Computed values

HSE06 run on monoclinic Zr₂HfLuN₄ in P2/m, #10 finished: density of states within about 0.2 eV of the Fermi energy = 0.232 states/eV per atom
HSE03 run on tetragonal Al₂NiPt in P4/mmm, #123 finished: density of states within about 0.2 eV of the Fermi energy = 0.308 states/eV per atom, average Fermi velocity = 9.145 10⁵ m/s, ΔE relative to Fm3̄m = 35.64 meV atom⁻¹
r²SCAN run on V4N in Pm-3m, +1% biaxial strain in the (110) plane, other dimensions held finished: density of states within about 0.2 eV of the Fermi energy = 1.167 states/eV per atom, strain energy = 3.431 meV atom⁻¹, mean in-plane normal stress in the tension-positive convention = 4.395 GPa
r²SCAN run on hexagonal BiGaBa₆Sb in P6̄, #174 finished: density of states within about 0.2 eV of the Fermi energy = 1.002 states/eV per atom
M11-L run on rhombohedral BiBaF₆ in R3̄m, #166 finished: density of states within about 0.2 eV of the Fermi energy = 0.503 states/eV per atom
WC run on cubic Fe₂Hf in Fd3̄m, #227, parallel (FM) spin order finished: density of states within about 0.2 eV of the Fermi energy = 0.737 states/eV per atom, spin polarization around the Fermi energy = -0.64 %, largest local magnetic moment (spin contribution) = 1.796 μB
LDA run on Ti5AgIn4 in P4/mmm finished: density of states within about 0.2 eV of the Fermi energy = 0.917 states/eV per atom
vdW-DF-cx run on Sn3S in Pmm2, +3% biaxial strain in the (001) plane, other dimensions held (remark: doubtful: the k-mesh, or the interpolation on it, may be too coarse) finished: density of states within about 0.2 eV of the Fermi energy = 0.421 states/eV per atom, average Fermi velocity = 7.384 10⁵ m/s
PBEsol+SOC run on hexagonal Co₆BGa₂ in P6̄2m, #189, spin polarisation off finished: density of states within about 0.2 eV of the Fermi energy = 1.815 states/eV per atom, total energy with respect to the ferromagnetically initialised solution = 60.10 meV per Co atom
PBEsol run on monoclinic Ni₂Mg₂Si₃ in C2/m, #12, +1% [100] uniaxial strain finished: density of states within about 0.2 eV of the Fermi energy = 0.299 states/eV per atom, strain energy = 0.716 meV atom⁻¹, uniaxial stress (+ tensile, − compressive) = 1.737 GPa
r²SCAN run on tetragonal Al₃AgCo₃ in I4mm, #107, lattice parameters set to Co₃AgCu₃ values finished: density of states within about 0.2 eV of the Fermi energy = 0.514 states/eV per atom, spin polarization around the Fermi energy = -45.01 %, largest local magnetic moment (spin contribution) = 1.924 μB
MGGAC run on Ti4Si3O in Cmmm finished: density of states within about 0.2 eV of the Fermi energy = 0.592 states/eV per atom
r²SCAN run on Co3RhAl4 in Im-3m finished: density of states within about 0.2 eV of the Fermi energy = 0.361 states/eV per atom, VRH shear modulus G = 130.8 GPa, Young's modulus (Voigt–Reuss–Hill average) = 322.7 GPa, elastic stiffness c11 = 341.4 GPa, elastic stiffness c12 = 131.9 GPa, elastic stiffness c44 = 151.8 GPa
PBEsol run on orthorhombic SnW₂Ta in Ama2, #40 finished: density of states within about 0.2 eV of the Fermi energy = 0.450 states/eV per atom
AM05 run on cubic Co₄RhNb in F4̄3m, #216, parallel (FM) spin order finished: density of states within about 0.2 eV of the Fermi energy = 1.661 states/eV per atom, spin polarization around the Fermi energy = -59.00 %, largest local magnetic moment (spin contribution) = 1.281 μB
MS0 run on tetragonal GaIn₄N₄As in I4̄m2, #119 finished: density of states within about 0.2 eV of the Fermi energy = 0.131 states/eV per atom